{"formula": "α-cristobalite SiO₂(101) surface with 4.9 single silanol groups/nm²", "case": "reaction O-SiI3* + H → O-SiI2* + HI (ligand's removal by a hydrogen atom; following O-H* + SiI4 → O-SiI3* + HI; the grafted Si is bonded to one O of the surface), slab area 1.63 nm² per cell", "xc": "r2SCAN+rVV10", "change in slab dipole per cell along the outward normal from before to after the step, once any volatile product has left [e Å]": 0.03}
{"formula": "diamond cubic silicon", "sg": "Fd3̄m", "case": "N interstitial (Nᵢ), charge +1, C2v symmetry, local vibrational mode: the 2nd highest of 2", "xc": "PBEsol at r2SCAN's lattice", "harmonic frequency calculated in the 64-atom host supercell with one k-point [cm^-1]": 824}
{"formula": "the reaction CH3O* → CH3* + O* on Si-terminated hexagonal MoSi2(10-11)", "xc": "rev-vdW-DF2", "remark": "not checked against measurements", "surface reaction energy ΔE, each adsorbate in its own cell [eV]": -0.85}
{"formula": "Ru_4 cluster on monolayer MoS₂", "case": "lowest total energy among the structures sampled, no cluster-surface reaction", "xc": "HSE06+D3(BJ)//r2SCAN+rVV10", "remark": "the same calculation in r2SCAN+rVV10 missed its lab check", "island binding energy per atom with respect to well-separated adatoms (> 0 if bound) [eV]": 0.75, "average binding energy per atom of the supported cluster, free-atom reference (positive = bound) [eV]": 3.45}
{"formula": "pseudomorphic nickel on palladium (111)", "xc": "DFT-PBEsol", "remark": "the same calculation in r2SCAN+rVV10 missed its lab check on wetting", "ΔE_f (ML 1) per atom vs. unstrained bulk metal, negative for wetting [eV]": 0.49, "energy per atom to add ML 2, referenced to strain-free bulk metal [eV]": 0.18, "energy per atom to add ML 3, referenced to strain-free bulk metal [eV]": 0.30, "surface energy change Δγ at 1 ML, with the film metal referenced to its bulk [J/m2]": 1.20, "E_b(1 ML) = (E_slab + N E_atom − E_ML/slab)/N [eV]": 4.97, "energy of the substrate-capped first monolayer relative to the uncapped overlayer, per film atom [eV]": -0.42}
{"formula": "α-Al2O3", "sg": "R-3c", "case": "interstitial P", "xc": "DFT-HSE06", "remark": "a lower state may be missing; not converged with the cell's size; this method missed its lab check on levels", "zero-phonon line (ZPL) for electron capture at q = +4 [eV]": 6.01, "reorganization energy for electron capture by the q = +4 defect [eV]": 2.58, "average phonon energy for electron capture in charge state +4 [meV]": 80, "configuration-coordinate crossing-point barrier for electron capture by the +4 charge state [eV]": 1.13, "vertical emission energy for radiative electron capture by the +4 state [eV]": 3.42, "emission linewidth at 300 K for electron capture by the +4 charge state [eV]": 1.12}
{"formula": "bare W(110) surface", "case": "F atom (bonded to 2 W of the surface) of reacted SiF4 (split into F3Si (on W) and F (on W)), 0.88 nm⁻² coverage", "xc": "PBEsol ΔSCF on r2SCAN+rVV10 geometries", "remark": "its lab check passed, but had no case like this; other products may be lower", "F 1s core-electron binding energy (CEBE) from E_F on a scale anchored to one measured line [eV]": 684.32}
{"formula": "isolated neutral He–Tl atom pair", "case": "CM-frame energies, classical scattering off the repulsive wall of the lowest electronic state found", "xc": "scalar-relativistic CCSD(T)", "remark": "not checked against measurements", "cross section for momentum transfer at an energy of 100 eV [Å²]": 1.93, "cross section for momentum transfer at an energy of 300 eV [Å²]": 0.984, "cross section for momentum transfer at an energy of 1000 eV [Å²]": 0.422, "cross section for momentum transfer at an energy of 3000 eV [Å²]": 0.168}
{"formula": "H loss from adsorbed SiHN(C(CH₃)(NCH(CH₃)₂))(CH(CH₃)₂) to give SiN(C(CH₃)(NCH(CH₃)₂))(CH(CH₃)₂)* and H* on the Si termination of CoSi₂(111)", "xc": "RPBE//rev-vdW-DF2", "remark": "not checked against measurements", "surface reaction energy ΔE, each adsorbate in its own cell [eV]": -0.89}
{"formula": "rhombohedral indium gallium zinc oxide", "sg": "R3m", "case": "Fe incorporated on the In sublattice (FeIn), RTA at 300 K, ordered configuration, 1×10²⁰ cm⁻³ defects in the +2 charge state with 3 unpaired electrons each, without scattering by free carriers", "xc": "r2SCAN + T-matrix and Boltzmann transport", "remark": "this method missed its lab check on dopants that give free carriers; the defect's scattering is probably a little low; leaves out scattering by the defect's spin or reorientation; the change in the bonds probably reaches beyond the atoms calculated; the real, disordered material conducts heat much less well", "frequency below which phonons contribute 50% of κ_L [THz]": 1.4, "phonon mean free path Λ corresponding to a normalized cumulative thermal conductivity of 50% [nm]": 270}
{"formula": "elementary step SiCl₂CH₃* + * → CH₃* + SiCl₂* on Si-terminated NiSi₂(111)", "xc": "harmonic transition-state theory on rev-vdW-DF2", "remark": "this method missed its lab check on barriers", "log10(k_f/s⁻¹) at 200 °C": -5.3, "log10(k_f/s⁻¹) at 300 °C": -2.2, "log10(k_f/s⁻¹) at 400 °C": 0.0, "log10(k_rev/s⁻¹) at 300 °C, per site at unit coverages": -0.6}
{"formula": "surface reaction N₂H₄(ads) → 2 NH₂(ads) on Rh(111) with NH preadsorbed at a coverage of 4.0 nm⁻²", "case": "cell cross-section 1.01 nm^2", "xc": "RPBE//rev-vdW-DF2", "remark": "not checked against measurements", "surface reaction energy ΔE, each adsorbate in its own cell [eV]": -0.87}
{"formula": "monoclinic ZrO2", "sg": "P21/c", "case": "Ru on Zr's site, net spin 0 μB at charge -2 and 1 μB at charge -3", "xc": "DFT-r2SCAN", "remark": "a lower electronic state was found; one charge is never the lowest (negative U); one charge would lose its carrier to a band; from an extrapolated curve; such values missed their lab check", "relaxation energy in charge state -3, from the equilibrium geometry of charge state -2 [eV]": 2.03}
{"formula": "WSi2", "sg": "I4/mmm", "case": "cleavage on the (100) plane, C11b structure, cut between atomic planes 1.61 Å apart, with W and Si outermost on both sides", "xc": "r2SCAN+rVV10 on r2SCAN geometries", "remark": "not checked against measurements", "relaxed W_sep (1×1 cell, total for the two surfaces) [J/m2]": 6.36, "unrelaxed work of separation (both surfaces combined) [J/m2]": 6.67, "critical stress σ_c for rigid cleavage, estimated at the r²SCAN peak-stress opening [GPa]": 46.1}
{"formula": "gas-phase dissociation AlF3(thf)⁺ (in loosely held pieces) → AlF3⁺ + THF", "case": "thf: tetrahydrofuran", "xc": "ωB97M-V//ωB97X-D3(BJ)", "remark": "not checked against measurements", "dissociation energy at 0 K [eV]": 5.23}
{"formula": "reaction Ir(MeCp)(cod)* + O* → Ir(cyclo[CCH2CH2CHCHCH2CH2CH])(MeCp)* + OH* on Ir(111)", "case": "cod: 1,5-cyclooctadiene", "xc": "rev-vdW-DF2", "remark": "a lower path, on which other bonds change too, may exist", "C-H bond length in the transition state (breaking bond) [angstrom]": 1.38, "H-O bond length in the transition state (forming bond) [angstrom]": 1.32, "imaginary frequency of the transition state (magnitude, rigid slab) [cm^-1]": 1343, "Q_ads^TS (Bader, net) [e]": -0.33, "ΔE_ZPE‡ for the forward reaction [eV]": -0.11}
{"formula": "β-Si₃N₄(0001) passivated by 6.0 NH₂ and 6.0 NH per nm²", "case": "etch step (*N)SiF3 + NH3(g) → *NH + SiF3(NH2)(g) (NH3 breaking the last Si-N back bond; once the site has reacted with 2 HF), 1.50 nm^2 surface supercell", "xc": "RPBE//r2SCAN+rVV10", "remark": "not checked against measurements; the by-product is still bonded", "energy of the adsorbed product state with respect to the separated reactants [eV]": 0.08, "energy of the desorbed gaseous product relative to its adsorbed state [eV]": -0.47}
{"formula": "the reaction SiF2(CH3)2* → SiF(CH3)2* + F* on Mo(110)", "xc": "rev-vdW-DF2", "Si-F bond length in the transition state (breaking bond) [angstrom]": 1.76, "imaginary frequency of the transition state (magnitude, rigid slab) [cm^-1]": 84, "Q_ads^TS (Bader, net) [e]": -0.58, "ΔE_ZPE‡ for the forward reaction [eV]": -0.06}
{"formula": "Ga–As bond scission in Ga(OH)₂(H₂O)-AsH₂, a molecular model of GaAs, via acidic hydrolysis with H₃O⁺ in water", "case": "6 additional explicit water molecules, 1 M etchant, hydrolysis", "xc": "ωB97M-V/SMD//B3LYP-D4", "remark": "this method missed its lab check; the metal has fewer neighbors than in many solids, so may react far more easily than its film; the metal may hold too few waters; ωB97M-V's barriers on metals are below measured ones", "Gibbs energy of activation at 25 °C taken as the largest increase from the reactants or any preceding minimum [kJ/mol]": 81.1, "decadic logarithm of the Eyring–Polanyi rate per bond in s⁻¹ at 25 °C with etchant at 1 mol dm⁻³": -1.4}
{"formula": "interstitial O near the interface of amorphous SiO2 on amorphous InGaZnO4", "case": "1.6 Å into the amorphous SiO2 from interface 2, bonded to 2 O at charge +2, bonded to 2 Si at charge -2", "xc": "DFT-HSE06", "remark": "one site in one model; its depth differs with its charge; this method missed its lab check", "isotropic hyperfine coupling constant A_iso of the 17O nucleus with the most spin density, charge state +1 [MHz]": -48.9}
{"formula": "Sc-substituted m-phase ZrO₂ (P21/c) with a Sc cation fraction of 6.25% and a compensating O-vacancy fraction of 1.56%", "case": "on a (001) polar-phase template at -1% epitaxial strain, in its own energetically favored orientation, one Zr₃₀Sc₂O₆₃ quasirandom configuration", "xc": "r2SCAN+rVV10", "mean Bader charge on Sc atoms [e]": 2.11, "mean Bader charge on Zr atoms [e]": 2.67, "mean Bader charge on O atoms [e]": -1.34}
{"formula": "SiF₃CH₃(a) → SiF₂CH₃(a) + F(a) step on the C49-TiSi₂(021) slab terminated by Si (bulk cell with a < c < b)", "xc": "harmonic transition-state theory on r2SCAN+rVV10//rev-vdW-DF2", "remark": "the same calculation in rev-vdW-DF2 missed its lab check on barriers; DFT didn't follow the whole path", "log10(k_f/s⁻¹) at 200 °C": 4.5, "log10(k_f/s⁻¹) at 300 °C": 5.8, "log10(k_f/s⁻¹) at 400 °C": 6.6, "log10(k_rev/s⁻¹) at 300 °C, per site at unit coverages": 3.1, "log10 γ at 300 °C, γ = reaction probability per gas-surface collision": -7.4}
{"formula": "hexagonal silicon carbide", "sg": "P6₃mc", "case": "1/3[21̄1̄0](0001) slip, 4H polytype, shuffle set, free-hole concentration 2×10²⁰ cm⁻³", "xc": "HSE06 on r2SCAN geometries", "remark": "not checked against measurements", "unstable stacking-fault energy, relaxed only along the normal [mJ/m²]": 4337}
{"formula": "wurtzite GaN", "sg": "P63mc", "case": "Ca on Ga's site next to Li on Ga's site, charge -2, Cs symmetry, local vibrational mode: the 3rd highest of 5 found about its light atoms, in a phonon gap", "xc": "DFT-r2SCAN", "remark": "the defect has a further local mode, which wasn't calculated; further local modes may be missing", "inclination to the c axis of the motion of the lithium atom in the defect [deg]": 67}
{"formula": "clean TiN(100) vs. a-Al₂O₃ with 7.2 OH/nm²", "case": "initial uptake of tetrakis(dimethylamido)molybdenum after the inhibitor (dimethylamino)trimethylsilane (100 Pa; a layer with a one-molecule gap in each cell wherever it stays), at 10 Pa precursor", "xc": "transition-state theory on optB88-vdW//r2SCAN+rVV10 (no better than guessing on published processes)", "remark": "r2SCAN+rVV10 missed its lab check on sticking probabilities; first steps on ideal surfaces, not a film's selectivity; one patch of a glass that a learned potential made; the limits are for a further step that takes 1 s or no time; the slab has a lower form; this approach missed its lab check on selectivity", "lower bound on log₁₀(r_TiN(100)/r_Al₂O₃) at 150 °C": 0.0, "log10 of the TiN(100)/Al₂O₃ uptake rate ratio, upper limit, at 150 °C": 5.0}
{"formula": "isolated neutral S–Ca atom pair", "case": "lowest-energy electronic solution found, vs. two non-interacting atoms", "xc": "scalar-relativistic r2SCAN", "remark": "not checked against measurements", "interatomic potential energy U(r) at r = 0.15 Å [eV]": 11145.0, "interatomic potential energy U(r) at r = 0.2 Å [eV]": 6394.2, "interatomic potential energy U(r) at r = 0.25 Å [eV]": 4072.0, "interatomic potential energy U(r) at r = 0.3 Å [eV]": 2802.9, "interatomic potential energy U(r) at r = 0.35 Å [eV]": 1929.4, "interatomic potential energy U(r) at r = 0.4 Å [eV]": 1363.7}
{"formula": "H-loss channel forming Ir(CO)⁻ in DEA to gaseous IrH(CO)", "xc": "B2GP-PLYP-D3(BJ)//ωB97X-D3(BJ)", "remark": "not checked against measurements", "thermochemical threshold at 0 K [eV]": 1.22}
{"formula": "bare Ru(0001)", "case": "reaction [C5H6O2]H* + Hf(OtBu)4 → [C5H6O2]Hf(OtBu)3* + tBuOH (Hf(OtBu)4 = tetrakis(tert-butoxo)hafnium) at a full inhibitor layer of acetylacetone (enol) (bound by Hacac → C5H7O2* + ½ H2; 2.5 per nm²), less one molecule per cell,, 1.57 nm² cell", "xc": "rev-vdW-DF2//r2SCAN+rVV10", "remark": "not checked against measurements; an unconfirmed saddle", "saddle-point energy relative to the isolated reactants [eV]": -0.20, "transition-state energy relative to the adsorbed state [eV]": 0.86}
{"formula": "reaction Ni(CH3CH(CH3)NC(CH3)NC(CH3)CH3)* → Ni* + CH3CH(CH3)NC(CH3)NC(CH3)CH3* on Ni-terminated δ-Ni2Si(100) (axes b < a < c)", "xc": "optB88-vdW//rev-vdW-DF2", "remark": "the same calculation in rev-vdW-DF2 missed its lab check", "energy barrier for the surface reaction from the adsorbed initial state [eV]": 0.23}
{"formula": "the reaction Si3H8* → SiH3SiH2SiH2* + H* on Si-terminated IrSi(011) (axes b < a < c)", "xc": "harmonic transition-state theory on rev-vdW-DF2", "remark": "this method missed its lab check on barriers; an adsorbate has partly split; it probably has a faster way to split; no saddle was found on the path", "log10(k_rev/s⁻¹) at 300 °C, per site at unit coverages": -3.4}
{"formula": "polar dissociation of an isolated ZnCl(O₂CH) molecule to Zn(O₂CH)⁺ and Cl⁻ by electron impact", "xc": "B2GP-PLYP-D3(BJ)//ωB97X-D3(BJ)", "remark": "not checked against measurements", "thermochemical threshold at 0 K [eV]": 9.10}
{"formula": "asymmetric 35.4° grain boundary (1 -4 1)/(-11 -4 5) (Σ27) in fluorite AuAl2", "xc": "LAK + Landauer transport", "remark": "the same calculation in r2SCAN missed its lab check on pure metals' clean boundaries; may not be converged", "RA product [fΩ m²]": 1.19, "mean probability of electron backscattering into the (1 4̄ 1) grain for incidence from that grain [%]": 47.2, "mean probability of electron backscattering into the (1̄1 4̄ 5) grain for incidence from that grain [%]": 46.4, "areal Landauer conductance [×10¹⁵ S/m²]": 0.3937}